Task: estimate the ωB97M-V/SMD//B3LYP-D4 result for the second transition state in the aqueous cleavage of the Si-C bond of SiF3-CH2SiH3 (a cluster model of SiC or SiCO) by HF2⁻ (3 further explicit waters, etchant at 1 mol/L, associative path; at this point: Si-F forms and H transfer).
Answer: Wiberg bond order between the central Si and the leaving C 0.71, q_IAO(central Si) 1.92 e, IAO charge on the leaving C -1.13 e and Wiberg bond index of the forming Si–F bond 0.21

Q: What does ωB97M-V/SMD//B3LYP-D4 give for the first transition state in the aqueous cleavage of the Si-C bond of Si(CH2SiH3)F2-CH2SiH3 (a cluster model of SiC or SiCO) by HF (3 further explicit waters, etchant at 1 mol/L, associative path; at this point: Si-F forms and H transfer)?
A: The Wiberg bond order between the central Si and the leaving C is 0.82, the q_IAO(central Si) is 1.79 e, the IAO charge on the leaving C is -1.11 e and the Wiberg bond index of the forming Si–F bond is 0.17.

Q: What does ωB97M-V/SMD//B3LYP-D4 give for the intermediate in the aqueous cleavage of the Si-C bond of Si(OH)2F-CH2SiH3 (a cluster model of SiC or SiCO) by OH⁻ (3 further explicit waters, etchant at 1 mol/L, associative path; at this point: adduct)?
A: The Wiberg bond order between the central Si and the leaving C is 0.72, the q_IAO(central Si) is 1.82 e and the IAO charge on the leaving C is -1.12 e.

Task: estimate the ωB97M-V/SMD//B3LYP-D4 result for the third transition state in the aqueous cleavage of the Si-C bond of Si(OH)F2-CH3 (a cluster model of a low-k organosilicate) by HF2⁻ (3 further explicit waters, etchant at 1 mol/L, associative path; at this point: 3 H transfers).
Answer: Wiberg bond order between the central Si and the leaving C 0.69, q_IAO(central Si) 1.87 e and IAO charge on the leaving C -0.93 e

Task: estimate the ωB97M-V/SMD//B3LYP-D4 result for the second transition state in the aqueous cleavage of the Si-C bond of SiF3-CH3 (a cluster model of a low-k organosilicate) by HF (3 further explicit waters, etchant at 1 mol/L, associative path; at this point: Si-O forms, Si-C breaks and 2 H transfers).
Answer: Wiberg bond order between the central Si and the leaving C 0.44, q_IAO(central Si) 2.04 e and IAO charge on the leaving C -0.86 e

Task: estimate the ωB97M-V/SMD//B3LYP-D4 result for the first transition state in the aqueous cleavage of the Si-C bond of Si(OH)3-CH2SiH3 (a cluster model of SiC or SiCO) by F⁻ with NH4⁺ (3 further explicit waters, etchant at 1 mol/L, its parts already together, associative path; at this point: Si-F forms).
Answer: Wiberg bond order between the central Si and the leaving C 0.76, q_IAO(central Si) 1.81 e, IAO charge on the leaving C -1.12 e and Wiberg bond index of the forming Si–F bond 0.18

Task: estimate the ωB97M-V/SMD//B3LYP-D4 result for the first transition state in the aqueous cleavage of the Si-C bond of Si(OSiH3)3-CH3 (a cluster model of a low-k organosilicate) by HF2⁻ (3 further explicit waters, etchant at 1 mol/L, associative path; at this point: Si-F forms).
Answer: Wiberg bond order between the central Si and the leaving C 0.80, q_IAO(central Si) 1.79 e, IAO charge on the leaving C -0.91 e and Wiberg bond index of the forming Si–F bond 0.22

Task: estimate the ωB97M-V/SMD//B3LYP-D4 result for the intermediate in the aqueous cleavage of the Si-C bond of Si(OH)3-CH2SiH3 (a cluster model of SiC or SiCO) by F⁻ (no further explicit waters, etchant at 1 mol/L, associative path; at this point: adduct).
Answer: Wiberg bond order between the central Si and the leaving C 0.71, q_IAO(central Si) 1.82 e, IAO charge on the leaving C -1.12 e and Wiberg index of the Si–F bond just formed 0.42

Q: What does ωB97M-V/SMD//B3LYP-D4 give for the third transition state in the aqueous cleavage of the Si-C bond of SiF3-CH3 (a cluster model of a low-k organosilicate) by water (4 further explicit waters, in pure water, associative path; at this point: Si-C breaks and H transfer)?
A: The Wiberg bond order between the central Si and the leaving C is 0.42, the q_IAO(central Si) is 1.98 e and the IAO charge on the leaving C is -0.87 e.

Q: What does ωB97M-V/SMD//B3LYP-D4 give for the intermediate in the aqueous cleavage of the Si-C bond of Si(OH)3-CH2SiH3 (a cluster model of SiC or SiCO) by OH⁻ (4 further explicit waters, etchant at 1 mol/L, associative path; at this point: adduct)?
A: The Wiberg bond order between the central Si and the leaving C is 0.73, the q_IAO(central Si) is 1.76 e and the IAO charge on the leaving C is -1.10 e.

Q: What does ωB97M-V/SMD//B3LYP-D4 give for the first transition state in the aqueous cleavage of the Si-C bond of Si(CH3)2(OH)-CH3 (a cluster model of a low-k organosilicate) by water (3 further explicit waters, in pure water, dissociative path; at this point: Si-C breaks and 3 H transfers)?
A: The Wiberg bond order between the central Si and the leaving C is 0.45, the q_IAO(central Si) is 1.60 e and the IAO charge on the leaving C is -0.90 e.

Task: estimate the ωB97M-V/SMD//B3LYP-D4 result for the transition state in the aqueous cleavage of the Si-C bond of Si(CH3)2(OH)-CH3 (a cluster model of a low-k organosilicate) by HF2⁻ (3 further explicit waters, etchant at 1 mol/L, direct path with no adduct; at this point: Si-F forms, Si-C breaks and H transfer).
Answer: Wiberg bond order between the central Si and the leaving C 0.39, q_IAO(central Si) 1.64 e, IAO charge on the leaving C -0.93 e and Wiberg bond index of the forming Si–F bond 0.42